compound & method & m_h at 6° to the (001) plane normal [mₑ] & effective hole mass parallel to b [mₑ] & hole effective mass at 6° from the a axis [mₑ] \\
\hline
cryolite-type Na3ScCl6 & r2SCAN & 4.6 & 13 & 14 \\